First-principles data

When the reaction Al-O + H2O → Al-OH + H-O of one molecule with one Al-O bond in a-Al2SiO5 (saddle-point configuration, one Al–O bond (1.92 Å) picked for low saddle-point energy, attacked Al bound to 5 O, leaving O shared by 3 Al, angles of 124° and 127° with this bond) is calculated with r2SCAN+rVV10 (remark: a learned potential made the glass; a higher saddle may lie on the way), the Bader charge of the attacked Al is 2.51 e, the Bader charge of the leaving O is -1.56 e, the Bader charge of the molecule's O is -1.40 e and the Bader charge of the transferred H is 0.64 e. We ran r2SCAN ΔSCF on r2SCAN+rVV10 geometries on a surface Si atom (bonded to 3 N, and to F of the adsorbate; 1.8 Å below the adsorbate-free surface's top heavy atom) beside reacted hexafluorobutadiene (split into C4F5 (on N) and F (on Si)) on amorphous Si3N4 with 4.3 NH2 and 4.3 NH per nm² (coverage 0.86 per nm²) (remark: its lab check passed, but had no case like this; one small patch, and a learned potential made the glass; the surface is metastable, as it has a lower form; other products may be lower) and found that its core-level Si 2p3/2 binding energy (from the vacuum level of the adsorbate-free surface, calibrated to one measured line) is 105.84 eV, its core-level Si 2p3/2 binding-energy shift (relative to the substrate's own line) is 0.60 eV, its initial-state part of the Si 2p3/2 shift (relative to the substrate's own line) is 0.34 eV and its final-state (screening) part of the Si 2p3/2 shift (relative to the substrate's own line) is 0.26 eV. When the reaction HfCl4 → HfCl3* + Cl* at a full inhibitor layer of butanethiol (bound by BuSH + OH* → C4H9S* + H2O; 5.2 per nm²) on amorphous InGaZnO4 with 6.9 OH/nm² (in-plane cell area 1.16 nm², pressure of the gas 10 Pa) is calculated with transition-state theory on r2SCAN+rVV10 (remark: not checked against measurements; a surface atom is drawn up, over an unknown barrier; from a constrained structure, not a true saddle; in the adsorbed product the ligand only bridges to the surface; one patch of a glass that a learned potential made; the product can fall back, so it assumes a further step that takes 1 s; the slab has a lower form; the top may be a constrained point on the way into the layer; with estimated vibrations), the log10 of the net rate per site in s⁻¹, ignoring competing reactions (150 °C) is -11.7, the log10 of the net rate per site in s⁻¹, ignoring competing reactions (250 °C) is -12.2 and the log10 of the net rate per site in s⁻¹, ignoring competing reactions (350 °C) is -12.4. When the gas-phase dissociation WCl4(NH2)⁺ → WCl3(NH2) + Cl⁺ is calculated with ωB97M-V//ωB97X-D3(BJ) (remark: not checked against measurements), the dissociation energy at 0 K is 7.70 eV. We ran binary-encounter-Bethe (BEB) theory on Hartree-Fock orbitals with an ωB97M-V threshold on gaseous YCl3(NCMe) (name: (acetonitrile)trichloroyttrium) (remark: not checked against measurements; Hartree-Fock's electronic state may differ from DFT's) and found that its peak total electron-impact ionization cross section is 19.1 Å² and its electron energy at the peak of the ionization cross section is 72 eV. When the gas-phase dissociative electron attachment e⁻ + SnMe(OMe)2 → SnMe(OMe)⁻ + OCH3 is calculated with B2GP-PLYP-D3(BJ)//ωB97X-D3(BJ) (remark: not checked against measurements), the thermochemical threshold energy at 0 K is 1.17 eV. When the gas-phase dissociation HNMe2⁺ → CH2NHMe⁺ + H (parent molecule: dimethylamine) is calculated with ωB97M-V//ωB97X-D3(BJ) (remark: not checked against measurements), the dissociation energy at 0 K is 1.49 eV. When an isolated pair of neutral O and Ru atoms (lowest electronic state found, relative to the separate atoms) is calculated with scalar-relativistic MP2 (remark: not checked against measurements), the interaction energy (0.7 Å apart) is 206.7 eV, the interaction energy (0.8 Å apart) is 111.5 eV, the interaction energy (0.9 Å apart) is 60.31 eV, the interaction energy (1 Å apart) is 31.76 eV, the interaction energy (1.1 Å apart) is 15.21 eV and the interaction energy (1.2 Å apart) is 5.402 eV. When an O atom (bonded to H and C, and to 2 Hf of the surface; donating an H bond to O) of intact adsorbed EtOH on bare monoclinic-phase HfO2 (001) substrate (surface coverage 0.95 nm⁻²) is calculated with r2SCAN ΔSCF on r2SCAN+rVV10 geometries (remark: its lab check passed, but had no case like this; the surface is metastable, as it has a lower form; at best metastable, as a reacted form is lower), the core-level O 1s binding energy (from the vacuum level of the adsorbate-free surface, calibrated to one measured line) is 539.36 eV, the core-level O 1s binding-energy shift (relative to the substrate's own line) is 3.31 eV, the initial-state part of the O 1s shift (relative to the substrate's own line) is 2.23 eV and the final-state (screening) part of the O 1s shift (relative to the substrate's own line) is 1.08 eV. When gaseous IrS2⁺ (singlet, rearranged, cation of: iridium disulfide) is calculated with ωB97X-D3(BJ) (remark: a ground state's spin is unsure), the Hirshfeld charge on the Ir atom is 0.46 e and the Hirshfeld charge on each S atom is 0.27 e. We ran r2SCAN+rVV10 on a surface Zr atom (bonded to 6 O, and to N of the adsorbate; 1.0 Å below the adsorbate-free surface's top heavy atom) beside intact adsorbed SiMe2(NMe2)2 on bare monoclinic ZrO2(-111) (coverage 0.75 per nm²) and found that its shortest bond length Zr-O is 2.06 Å, its longest bond length Zr-O is 2.29 Å and its bond length Zr-N (to the adsorbate) is 2.55 Å. When a C atom (in C5MoO5; bonded to O, and to O and Ir of the surface) of reacted Mo(CO)6 (split into C5MoO5 (on Ir and O) and CO (on Ir)) on 0.25 ML O(fcc)/Ir(111)-(2×2) (surface coverage 0.98 nm⁻²) is calculated with RPBE ΔSCF on r2SCAN+rVV10 geometries (remark: not checked against measurements; other products may be lower), the core-level C 1s binding-energy shift (relative to C bonded to O and Mo in gaseous hexacarbonylmolybdenum, after adding the adsorbate-free surface's work function) is -0.99 eV. We ran ωB97M-V//ωB97X-D3(BJ) on gaseous Mg(NH2)(OtBu) (name: amido(tert-butoxo)magnesium) and found that its N 2p share of the orbital emptied by vertical ionization is 89 %, its O 2p share of the orbital emptied by vertical ionization is 8 % and its root-mean-square radius of the orbital emptied by vertical ionization is 1.7 Å. When gaseous Cp⁻ (anion of: cyclopentadienyl radical) is calculated with ωB97M-V//ωB97X-D3(BJ), the ground-state spin multiplicity is 1. When the gas-phase dissociative electron attachment e⁻ + TeF4 → TeF3⁻ + F is calculated with CCSD(T)//ωB97X-D3(BJ) (remark: not checked against measurements), the thermochemical threshold energy at 0 K is 1.51 eV. We ran DFT-r2SCAN on F_{i} in 4H-SiC (polytype 4H, total charge Q = -1) (remark: such values missed their lab check) and found that its initial-state C 1s binding-energy shift from the perfect crystal (mean over 3 atoms 2.3 Å from the defect's centre, the lower in value of 2 sorts there) is -0.81 eV and its initial-state C 1s binding-energy shift from the perfect crystal (mean over 3 atoms 2.3 Å from the defect's centre, the higher in value of 2 sorts there) is -0.55 eV. When aqueous-phase [TiO(C4H2O4)(H2O)3] (octahedral, singlet, ligand bound by 2 carboxyl O; ligand, in any protonation state: maleate) is calculated with B3LYP-D4/C-PCM with 12 explicit outer waters, the mean bond length from Ti to the ligand's carboxyl O is 1.978 Å, the mean bond length from Ti to oxo is 1.641 Å, the mean bond length from Ti to water is 2.253 Å, the number of hydrogen bonds donated to the outer waters is 6 and the number of hydrogen bonds accepted from the outer waters is 6. When an In atom (bonded to 5 O; 3.79 Å from the defect) at an O vacancy (charge 0; the missing O was bonded to 2 In and 1 Ga; nearest metals In at 1.8 Å, In at 2.3 Å, Ga at 2.6 Å, Ga at 3.0 Å and Ga at 3.3 Å) in amorphous In-Ga-Zn oxide (In:Ga:Zn = 3:2:1) is calculated with DFT-r2SCAN (remark: such values missed their lab check, which had only other elements; a learned potential made the glass; it may ionize in a larger cell), the quadrupole coupling C_Q of ¹¹⁵In is -162 MHz and the field-gradient asymmetry η is 0.87. We ran rev-vdW-DF2 on TaI2 on N-terminated ε-TaN(10-11) (remark: this method missed its lab check; some starts fell apart, so it may be short-lived) and found that its formation energy (against Ta(s), HI(g) and H2(g)) is -3.87 eV. We ran r2SCAN + Boltzmann transport on body-centred cubic tungsten (100) surface carrying one chlorine adatom per surface cell (surface unit cell of area 161 Å²) (remark: this method missed its lab check; the bare face reconstructs in this cell) and found that its diffuseness 1 - p of electron scattering (share of drift momentum lost, 0 if specular) is 0.528, its added resistivity times thickness per surface of a thick film is 10.26 μΩ cm nm, its diffuse-scattering cross-section per defect is 16.2 Å² and its rise in resistivity times thickness over the clean surface's, scaled to one defect per nm² is 3.16 μΩ cm nm. We ran harmonic transition-state theory on optB88-vdW//rev-vdW-DF2 on the reaction AlH3I* + TaI4* → TaHI4* + AlH2I* on Al-terminated Al3Ta(110) (remark: the same calculation in rev-vdW-DF2 missed its lab check on barriers) and found that its log10 of the forward rate constant in s⁻¹ (200 °C, per site at unit coverages) is 4.0, its log10 of the forward rate constant in s⁻¹ (300 °C, per site at unit coverages) is 5.6, its log10 of the forward rate constant in s⁻¹ (400 °C, per site at unit coverages) is 6.7 and its log10 of the backward rate constant in s⁻¹ (300 °C, per site at unit coverages) is 5.6. We ran r2SCAN-D4//ωB97X-D3(BJ) on the gas-phase dissociative ionization e⁻ + MoOClI → MoOCl⁺ + I + 2 e⁻ (remark: not checked against measurements) and found that its thermochemical threshold energy at 0 K is 11.49 eV. We ran ωB97M-V//ωB97X-D3(BJ) on the gas-phase dissociation Rh(thd)(CO) → Rh(thd) + CO (thd: 2,2,6,6-tetramethyl-3,5-heptanedionato) (remark: not checked against measurements; far from the other functionals; a ground state's spin is unsure; spin-contaminated) and found that its bond dissociation energy at 0 K is 2.03 eV. When an isolated pair of neutral B and Mg atoms (lowest electronic state found, classical scattering by the repulsive part of the potential, by centre-of-mass energy) is calculated with scalar-relativistic CCSD(T) (remark: not checked against measurements), the momentum-transfer cross section (at 100 eV) is 1.59 Å², the momentum-transfer cross section (at 300 eV) is 0.771 Å², the momentum-transfer cross section (at 1000 eV) is 0.298 Å² and the momentum-transfer cross section (at 3000 eV) is 0.0964 Å². When bulk solid Ir4F20 (hypothetical P21/c molecular crystal with 2 formula units in the primitive cell, packing taken from the Rh analog) is calculated with rev-vdW-DF2 (remark: the crystal's vibrations may need more k-points), the lowest optical phonon wavenumber at Γ is 29 cm-1. We ran DFT-r2SCAN on the (As_{Si}–H_{i}) defect complex in α-quartz SiO2 (spin state with total moment 0 μB for defect charge 0 and 1 μB for defect charge -1) (remark: it has rearranged away from the named sites; one charge is never the lowest (negative U); such values missed their lab check) and found that its relaxation energy (charge 0, from the geometry of charge -1) is 2.65 eV. We ran harmonic transition-state theory on rev-vdW-DF2 on *SiHCH3 → *SiCH3 + *H on TaSi2(10-12) (Si-terminated) (remark: this method missed its lab check on barriers) and found that its log10 of the backward rate constant in s⁻¹ (300 °C, per site at unit coverages) is 11.0. When CH3C(CH2)OH on the Si-terminated (111) surface of CoSi2 is calculated with rev-vdW-DF2, the shortest bond from adsorbate C to surface Si is 2.13 Å, the longest C-C bond length within the adsorbate is 1.48 Å and the C-O bond length within the adsorbate is 1.32 Å. When an O vacancy holding two H (charge +1; as H2; the missing O was bonded to 1 In, 1 Ga and 1 Zn; nearest metals Ga at 2.0 Å, Zn at 2.0 Å, In at 2.9 Å, Ga at 3.1 Å and Ga at 3.2 Å) in amorphous mixed oxide of indium, gallium and zinc in the atomic proportions 1:2:1 is calculated with DFT-HSE06 (remark: not checked against measurements; a learned potential made the glass), the energy relative to the mean of the two neighbouring charge states (positive if this form is never stable) is 1.45 eV. When the reaction MoOF4 → MoOF3* + F* on wurtzite CoO(0001) with 5.7 bridging OH per nm² (a model of cobalt's native oxide) (1.40 nm² cell) is calculated with rev-vdW-DF2//r2SCAN+rVV10 (remark: r2SCAN+rVV10 missed its lab check on barriers; a higher saddle may lie on the way; includes a rearrangement of the surface; other bonds change too; this method nearly closes the oxide's gap), the activation barrier (from the adsorbed state) is 0.65 eV. When Li migration by the vacancy mechanism in Ti5Si3 (P63/mcm) (on Ti's site, paired with a vacancy of Ti) is calculated with PBEsol on r2SCAN geometries (remark: not checked against measurements; activation energies built on it missed their lab check), the migration barrier (along [001]) is 2.51 eV, the upper bound on the migration barrier (in all three dimensions) is 2.75 eV and the top of the highest hop in which the guest moves (above the lowest guest-vacancy pair) is 1.60 eV. We ran harmonic transition-state theory on rev-vdW-DF2 on the reaction H2O* + F* → HF* + OH* on Rh(211) (remark: this method missed its lab check on barriers; the saddle is mainly another motion than the bond's breaking) and found that its log10 of the forward rate constant in s⁻¹ (200 °C, per site at unit coverages) is 9.3, its log10 of the forward rate constant in s⁻¹ (300 °C, per site at unit coverages) is 9.6, its log10 of the forward rate constant in s⁻¹ (400 °C, per site at unit coverages) is 9.8 and its log10 of the backward rate constant in s⁻¹ (300 °C, per site at unit coverages) is 10.7.